Within the bands' velocities (r²SCAN, with PBEsol's spin-orbit correction), hexagonal Rh$_{3}$InBi$_{2}$ (P6$_{3}$/mcm, hexagonal) (spin-orbit: if heavy) is found to have a bare plasma frequency from the r2SCAN functional, after any correction for spin-orbit effects of 4.28 eV.